Calculated properties

Calculations on BaGe3Pt (space group I4mm, no. 107) (r2SCAN lattice parameters and atomic positions) with LAK yield a ρλ along the a axis at constant λ of 16.5 ×10⁻¹⁶ Ω m², a (ρ₀λ)_c, constant mean free path of 21.6 ×10⁻¹⁶ Ω m² and a ρλ product (constant mean free path, from the direction-averaged conductivity) of 17.9 ×10⁻¹⁶ Ω m². Calculations on a vacancy on O's site in bixbyite In2O3 (space group Ia-3) (neutral) with r2SCAN + T-matrix (remark: not checked against measurements; a lower structure may have been missed; this charge state may not be the stable one) yield a resonance frequency for phonon scattering of 1.9 THz.